K2Li2ThO4 in C2/m by GGA-PBEsol => distance from lithium to the closest atom in its first coordination shell 1.908 angstrom, longest Li bond length in the first coordination shell 2.110 angstrom